DFT results

[DFT-r2SCAN] Nb4N3 (I4/mmm, #139), F in an interstitial position, ground-state site, kick-out geometry with F on the N site, F neighbors: 6 Nb and 6 N, matrix N shifted off-lattice: F LVM energy (lowest of 3 modes, fixed host) = 24 meV, second-lowest of the three local vibrational mode energies of F (host atoms fixed) = 28 meV, highest vibrational mode energy ħω of F (host atoms fixed) = 36 meV